formula  space group  system  theory  atomic volume [Å3/atom]
CaGaO  P4/nmm  -  SevenNet-l3i5 (machine-learned potential)  16.2
Sn2GeSi  P-4m2, No. 115  under biaxial strain of +3.6% in the (001) plane  r2SCAN  29.1